Computed values

At the PBE0@PBE level, GeSiO4 [C2221] (on the lattice of SnSiO4) shows a theoretical electronic band gap of 6.77 eV.

At the PW91 level, Al2PAs [Cm] (at 6 GPa) (remark: doubtful) shows a m_e* of 0.31 m0.

According to GW (G0W0 from PBE), SnGeSeTe [Pm] (at 1.5 GPa) has a theoretical direct band gap of 0.673 eV.

At the rev-vdW-DF2 level, VReS2Te2 [P-6m2] (at 1 GPa) shows a magnetic moment per atom of 0.14 Bohr magnetons per atom.

According to PET-OMat-S+D3(BJ) (machine-learned potential), Sc5InN6 [P4/mmm] has a c44 of 140.6 GPa, a Poisson's ratio (Hill) of 0.210, an aggregate compressional wave velocity V_P of 8.703 km s⁻¹, an isotropic aggregate V_S of 5.273 km s⁻¹ and a Debye temperature Θ_D from the average sound velocity of 768.9 K.

At the PET-OMat-S+D3(BJ) (machine-learned potential) level, Al4Te2SeS [P3m1] (remark: without LO-TO splitting) shows an ω_max(Γ) of 451 cm-1.

At the GGA-PBE level, In4PAs2Sb [Aem2] shows a mean atomic volume of 30.4 A^3/atom.

At the PBE+D3(BJ) level, fluorite CaF2 (+1% uniaxial strain along [001]) shows a softest optical mode frequency at q = 0 (negative if unstable) of 242.5 cm-1.